## tetragonal Al5Co4Ir (P4/mmm, no. 123)
PET-OMat-S (machine-learned potential) results
lowest ω_opt(Γ) (< 0 if imaginary): 83.71 cm^-1

## trigonal S2TaTe2Zr (P3m1, no. 156), -2.4% axial strain in the [1-100] direction
r2SCAN+D3(BJ) results
mean transverse normal strain: 0.538 %

## MgCuHfO4 (Imma)
PBEsol results
largest single-site spin moment (m_max): 0.606 Bohr magnetons

## tetragonal As2La2MnO2Zn (P-4m2, no. 115)
HSE06 results
largest single-site spin moment (m_max): 4.151 Bohr magnetons

## orthorhombic Ag2AsInS4 (Aem2, no. 39)
PBEsol results
remark: doubtful: the cells may differ in a second way, such as a distortion that only some of them made, so their differences needn't come from the stated change
relative energy vs. I-4 ordering: -29.30 meV/atom

## cinnabar-type HgSe (P3221, no. 154), pressure: 1 GPa
LDA results
calculated electronic band gap: 0.4 eV
lab value: HgSe (F-43m) at ambient pressure: band gap 0.0 eV (zero-gap material)

## La2YAg (I4/mmm)
HSE12 results
average DOS within approximately ±0.2 eV of the Fermi level: 0.770 states/eV per atom

## rhombohedral S8Zr5 (R-3m, no. 166)
MACE-MPA-0 (machine-learned potential) results
remark: without LO-TO splitting
highest optical phonon frequency at Γ: 359 cm^-1